First-principles data

When an O vacancy (charge +2; 0.5 Å into the monoclinic HfO2 from the interface; nearest its centre are O at 2.1 Å, Hf at 2.3 Å and Hf at 2.5 Å) in a stack of m-phase HfO2(001) on an amorphous SiO2 layer is calculated with PBEsol on HSE06 geometries (remark: atoms' shifts narrowly missed their lab check; one small model of the interface; atoms move off their sites), the initial-state O 1s binding-energy shift caused by the defect (one atom 2.1 Å from the defect's centre) is 0.94 eV, the initial-state Hf 4f binding-energy shift caused by the defect (one atom 2.3 Å from the defect's centre) is 0.72 eV, the initial-state Hf 4f binding-energy shift caused by the defect (one atom 2.5 Å from the defect's centre) is 0.26 eV, the initial-state O 1s binding-energy shift caused by the defect (one atom 2.7 Å from the defect's centre, the 3rd highest in value of 3 sorts there) is 0.50 eV, the initial-state O 1s binding-energy shift caused by the defect (one atom 2.7 Å from the defect's centre, the 2nd highest in value of 3 sorts there) is 0.62 eV and the initial-state O 1s binding-energy shift caused by the defect (one atom 2.7 Å from the defect's centre, the highest in value of 3 sorts there) is 0.73 eV.
When interstitial O (2.1 Å into the monoclinic HfO2(010) from the electrode's outer plane; nearest its centre are O at 0.0 Å, Hf at 2.0 Å and Ti at 2.1 Å) in a stack of m-HfO2(010) with TiN(001) top and bottom electrodes is calculated with PBEsol on r2SCAN geometries (remark: atoms' shifts narrowly missed their lab check; one small model of the interface; the stack has a lower, rebuilt form; includes a wider rearrangement of the stack; atoms move off their sites), the initial-state O 1s binding-energy shift caused by the defect (one atom 3.3 Å from the defect's centre) is -0.13 eV, the initial-state O 1s binding-energy shift caused by the defect (one atom 3.4 Å from the defect's centre) is 0.40 eV, the initial-state Ti 2p binding-energy shift caused by the defect (one atom 3.5 Å from the defect's centre) is 0.13 eV and the initial-state Ti 2p binding-energy shift caused by the defect (one atom 3.6 Å from the defect's centre) is 0.06 eV.
We ran PBEsol on HSE06 geometries on an O vacancy (charge 0; 5.5 Å into the amorphous SiO2 from the interface; nearest its centre are Si at 1.3 Å, Si at 1.4 Å and O at 2.4 Å) in a stack of SiO2 on Si(110) (remark: atoms' shifts narrowly missed their lab check; one small model of the interface) and found that its initial-state O 1s binding-energy shift caused by the defect (one atom 4.0 Å from the defect's centre) is 0.01 eV.